First-principles data

ZrTiSe2S2 (#8), 1:1 superlattice | HSE06+D3(BJ) | computed band gap 0.47 eV
Al2SbAs (#65), 3:3 superlattice | sX-LDA | computed band gap 1.19 eV
AuPO2 (#6) | PBEsol0 | computed band gap 1.57 eV
Ag2ZnCdInGa (Pm), 1 + 1 superlattice | HSEsol | computed band gap 0.00 eV
LaYZn2As2O2 (#99), 1:1 superlattice | WC+SOC | computed band gap 0.61 eV
Ca4AgAuO6 (C2/m), 2 + 2 superlattice | r2SCAN | computed band gap 0.00 eV
TaTiNbMo3 (#10), 1:1 superlattice | r2SCAN | computed band gap 0.00 eV
h-TiAl2 | HSE06 | computed band gap 0.00 eV
MgMnSe2 (#123), 1:1 superlattice | PBEsol+DMFT (remark: not the ground state) | computed band gap 1.43 eV
ZrIr2Cu (#123) | MS-PBEl | computed band gap 0.00 eV
Pt4CoNi (#129) | HSE06 | computed band gap 0.00 eV
rhodium germanide (RhGe) (#62) | r2SCAN | computed band gap 0.00 eV; vs expt.: band gap 0 eV (B31 (MnP type), a metal, no gap)